Computed values

When Fe3GeAl2 (P4/mmm, #123) is calculated with DFT (PBEsol), the lowest optical phonon at the zone centre (negative if imaginary) is 155.1 cm⁻¹.